HSE06+D3 gives vanadia [C2/m] a mean spacing of neighbouring layers of 4.563 angstrom.
DFT-HSE06 predicts that fluorite-type platinum dialuminide has a N(E) within ~0.4 eV of EF of 0.329 states/eV per atom.
DFT-r2SCAN gives a H_O center (site 2 of 2) in a sheet of molybdenum dioxydichloride (1 in 8) a VBM depth below vacuum of 6.50 eV.
PET-OMat-S (machine-learned potential) gives CoPtCu [I4mm] (remark: without LO-TO splitting) a maximum zone-center phonon frequency (no LO-TO splitting) of 249 cm-1.
optPBE-vdW gives a Fe_Mn center in CrMnAs [P4/nmm] (1 in 8) (remark: doubtful: it includes the strain energy of another functional's geometry) a substitution energy E_sub of 0.29 eV.
DFT-PBEsol predicts that HfAu5 (010) [Cmmm] (6.0 Å film) has a computed band gap of 0.00 eV.
DFT-PBEsol gives a neutral As-on-B antisite (next to 1 P) in B6P3AsSb2 [Cm] (36-atom cell, from the pure elements) a formation enthalpy of 3.17 eV.
DFT-r2SCAN gives Zr3SiN (100) [Cmcm] (6.9 Å film) a N(E) within ~0.2 eV of EF of 0.784 states/eV per atom.
PET-OMAD-S (machine-learned potential) gives a neutral Va_W center (site 1 of 3) in W4Mo2C3 [Cm] (27-atom cell, from the pure elements) a formation enthalpy of 2.35 eV.
optPBE-vdW predicts that a neutral N interstitial in AgSn2TeSe3 [R-3m] (28-atom cell) has a N(E) within ~0.4 eV of EF of 0.297 states/eV per atom.
DFT-PBEsol predicts that Ti2NbIn [P4/mmm] has a minimum optical phonon frequency ω_min at the Γ point (imaginary modes negative) of 133.6 cm-1.
N12 gives MoNi7 [Amm2] a N(E) within ~0.4 eV of EF of 1.393 states/eV per atom.
DFT-r2SCAN gives Ga2SbAs [Cmmm] a mean nearest-neighbour (NN) distance of antimony for a coordination number of 4 of 2.645 angstrom.
DFT-PBEsol predicts that a neutral Si vacancy in Y3Si2 [P4/mbm] (30-atom cell) has a N(E) within ~0.4 eV of EF of 0.869 states/eV per atom.
HSE06+D3 predicts that a Cl_Se center (site 3 of 3) in Si2SSe3 [Cm] (1 in 18) has a lattice parameter a of 11.88 angstrom, a unit-cell parameter b of 5.780 angstrom, a lattice constant c of 5.772 angstrom, an average bond length at the dopant site (2 nearest neighbors) of 2.365 angstrom and a volume change per atom of -0.283 %.
optB88-vdW predicts that a (001)-cut slab of Mn4GeS8 (about 14 Å thick (on the ordered crystal's own axes), with Te for the outermost S) (remark: doubtful) has a workfunction of 3.89 eV.